Calculated properties

We ran PBEsol+D3 on CdHgSSe (P3m1) and found that its cell volume per atom is 25.6 Å³ per atom.

We ran PW91 on GeHf3O8 (Pmmm) and found that its harmonic mean of the directional hole effective masses is 2.059 m_0.

We ran PET-OMat-S (machine-learned potential) on In5P3As2 (R3m) (+2.4% equibiaxial strain in (0001), other strain components zero) and found that its strain energy is 12.29 meV per atom and its mean in-plane stress σ_∥ (positive = tensile) is 2.804 GPa.

We ran LDA on MgCoGeO4 (Imma) ((010) biaxial strain, ε = +1%) and found that its maximum spin magnetic moment on a single atom is 2.489 μB.

When Pb2SnSSe2 (Immm) (uniaxial ε_[100] = +1.5%, ε_⊥ = 0) is calculated with PBEsol, the mean nearest-neighbor separation is 2.976 Å, the shortest Se–X distance (X in the first shell) is 2.988 Å and the longest center-to-vertex distance in the Se coordination polyhedron is 3.088 Å.

When Cd4Zn2S3Se3 (P3m1) ((0001) biaxial strain, ε = +0.75%) is calculated with Stillinger-Weber (force field), the strain energy is 1.157 meV per atom and the mean in-plane stress σ_∥ (positive = tensile) is 1.012 GPa.

We ran WC on B2 MnAu ((111) biaxial strain, ε = +3%) and found that its magnetic moment is 0.00 μB/atom.

When HgV2S4 (Fd-3m) is calculated with LDA, the DOS within ~0.4 eV of E_F is 0.840 states/eV per atom, the spin polarisation in the vicinity of the Fermi level is 84.32 % and the maximum spin magnetic moment on a single atom is 1.688 μB.